DFT results

Pd4Ni2Ge2Si (010) surface (Amm2), 21.7 Å slab; DFT-HSE06 (remark: doubtful: it includes the strain energy of another functional's geometry); specific surface energy 1.67 J/m²
mercury zinc sulfide HgZn2S3 (P21), Ag_Hg, substitution level 1/4; r2SCAN+D4; theoretical largest gap near E_F 1.295 eV; theoretical energy gap between occupied and unoccupied states 0.000 eV
V3Mo5N8 (P-3m1), Cl substituting for N (next to 3 Mo and 3 V), 1 in 16; DFT-HSE06; substitutional energy 2.38 eV
potassium rhodium phosphide KRh2P2 (I4/mmm); DFT (LDA); D(E) averaged from about 0.2 eV below to about 0.2 eV above E_F 0.319 states/eV per atom